Calculated properties

Crystal	Symmetry	Method	Remark	Energy of mixing from CaV2O6 and CaNb2O6 in the C2/m structure [meV/atom]
VNbCaO6	Cm, monoclinic	DFT (PBEsol)	doubtful: the cell and its end members may not have kept one structure	15.54